DFT results

crystal & space group & system & functional & remark & result & experimental value \\
\hline
MnCuGa & No. 194 & silver-on-copper substitution, 1 of 12 replaced & BEEF-vdW & doubtful: it includes the strain energy of another functional's geometry & energy of substitution 0.78 eV & - \\
IrAlF$_{6}$ & No. 148 & neutral fluorine monovacancy, simulation box of 32 atoms & HSE06 & - & theoretical largest E$_{g}$ near the Fermi energy 2.776 eV; theoretical electronic gap between occupied and empty levels 2.776 eV; total spin moment m$_{s}$ of the cell 1 μ_B; maximum spin magnetic moment on a single atom 0.567 μ_B & - \\
Ta$_{5}$Al$_{3}$ & No. 65 & niobium-on-tantalum substitution (site 1 of 3), 1 of 20 replaced & r2SCAN & - & N(E) within ~0.4 eV of E$_{F}$ 0.564 states/eV per atom & - \\
CsRbPdH$_{2}$ & No. 63 & - & N12 & - & effective mass of electrons 0.38 m0 & - \\
Sr$_{5}$Mg & No. 155 & (10-10) facet, 6.0 Å thick & PBEsol & - & N(E) within ~0.2 eV of E$_{F}$ 1.214 states/eV per atom & - \\
La$_{2}$Cu$_{4}$AlSn$_{3}$ & No. 21 & gallium-on-tin substitution (4-fold site), 1 of 9 replaced & r2SCAN & - & energy of substitution 0.05 eV & - \\
cubic zirconium(IV) carbide & - & molybdenum-on-zirconium substitution, 1 of 16 replaced & r2SCAN+SOC & - & energy of substitution 2.18 eV & - \\
Co2FeSi & Fm-3m & Cu substituting for Fe, 1 in 8 & HSE06 & - & N(E) within ~0.4 eV of E$_{F}$ 0.214 states/eV per atom; electron spin polarization in an energy window around E$_{F}$ 15.59 %; total spin moment m$_{s}$ of the cell 41.17 μ_B; maximum spin magnetic moment on a single atom 3.252 μ_B & - \\
Ta5Mo2 & R-3m & (0001) surface, 6.5 Å film & PBEsol+DMFT & - & theoretical electronic band gap 0.00 eV & - \\
La$_{2}$Zn$_{2}$In & No. 127 & (100) facet, 7.2 Å thick & N12 & doubtful: it includes the strain energy of another functional's geometry & surface energy γ 1.03 J m⁻² & - \\
SrNi4Ga2 & I4/mcm & (101) surface, 13.1 Å film & MS0 & doubtful: it includes the strain energy of another functional's geometry & surface energy γ 1.30 J m⁻² & - \\
La2YGa6 & R-3m & - & PBEsol & - & bulk modulus B$_{0}$ 77 GPa & - \\
Fe$_{4}$Pt$_{3}$Pd & No. 2 & - & HSE06 & - & magnetization M 1.86 μ_B/atom & - \\
Sr2CdO3 & Immm & - & AM05 & - & V/N 16.3 Å³ per atom & - \\
WO3 & P-421m & Ir substituting for W, 1 in 8 & HSE06 & doubtful & theoretical largest E$_{g}$ near the Fermi energy 1.262 eV & undoped WO3 (phase not stated): band gap = 2.8 eV (orthorhombic) \\
SrVAlS4 & P4/nbm & - & PET-OMat-S (machine-learned potential) & - & V/N 24.5 Å³ per atom & - \\
rock-salt zirconium(III) nitride & No. 225 & - & AM05 & - & N(E) within ~0.2 eV of E$_{F}$ 0.321 states/eV per atom; mean Fermi speed 10.53 10⁵ m/s & - \\
Fe2CoGe & F-43m & - & r2SCAN & - & N(E) within ~0.4 eV of E$_{F}$ 0.583 states/eV per atom; electron spin polarization in an energy window around E$_{F}$ -26.03 %; maximum spin magnetic moment on a single atom 2.784 μ_B & - \\
In$_{3}$AsSb$_{2}$ & No. 12 & phosphorus-on-antimony substitution (next to 5 In and 1 Sb), 1 of 8 replaced & r2SCAN & doubtful: the cell, or its vacuum, may be too small for this result & average of the 6 shortest interatomic distances from the doping site 2.888 Å & - \\
Sr$_{2}$InSn & No. 225 & - & N12 & - & N(E) within ~0.4 eV of E$_{F}$ 0.595 states/eV per atom & - \\
In$_{4}$Al$_{4}$N$_{2}$As$_{5}$P & No. 8 & - & r2SCAN & - & average distance between As and its 4 nearest neighbours 2.517 Å; average distance between P and its 4 nearest neighbours 2.470 Å & - \\
Ta2AlC MAX phase & P63/mmc & In substituting for Ta, 1 in 16 & vdW-DF-cx & - & N(E) within ~0.4 eV of E$_{F}$ 0.304 states/eV per atom & - \\
AuSn$_{3}$Te$_{4}$ & No. 160 & neutral tellurium-on-tin antisite defect (site 1 of 3), 32-atom supercell, elemental reference states & HSE06 & doubtful: it includes the strain energy of another functional's geometry & E$_{form}$ 1.00 eV & - \\
MnCoNi$_{2}$ & No. 139 & - & N12 & - & N(E) within ~0.2 eV of E$_{F}$ 1.350 states/eV per atom; mean Fermi speed 1.988 10⁵ m/s; electron spin polarization in an energy window around E$_{F}$ 28.11 %; maximum spin magnetic moment on a single atom 2.581 μ_B & - \\